First-principles data

Within HSE, an indium vacancy defect next to antisite gallium on the zinc sublattice in monoclinic ZnGaInO4 (space group P2/m) (spin-1/2 center of net charge -1 and roughly Cs symmetry, at the In position an average of 2.19 Å from 6 O atoms, row-wise Ga/Zn order) is found to have a total spin-up minus spin-down population of the Ga atoms of 0.00 electrons, a total spin-up minus spin-down population of the In atoms of -0.01 electrons, a total spin-up minus spin-down population of the O atoms of 1.01 electrons and a total spin-up minus spin-down population of the Zn atoms of 0.01 electrons.